Computed values

Within DD-RSH-CAM, a Cd-for-Ga substitution in gallium(III) phosphide (GaP) is found to have a nearest-neighbor Cd-P distance (charge state 0) of 2.45 Å, a Δr(Cd) from the lattice site, q = 0 of 0.04 Å, a nearest-neighbor Cd-P distance (charge state -1) of 2.46 Å and a Δr(Cd) from the lattice site, q = -1 of 0.03 Å.